First-principles data

| compound | space group | system | functional | lateral strain in the [2-1-10] direction at 15% elongation [%] | lateral strain in the [2-1-10] direction at 15.7% elongation [%] | lateral strain in the [2-1-10] direction at 16.2% elongation [%] | lateral strain in the [2-1-10] direction at 16.9% elongation [%] | lateral strain in the [2-1-10] direction at 17.5% elongation [%] |
|---|---|---|---|---|---|---|---|---|
| SiC | P6_3mc | 6H, uniaxial tensile stress along [0001] | DFT (r2SCAN) | -0.4 | -0.4 | -0.4 | -0.4 | -0.3 |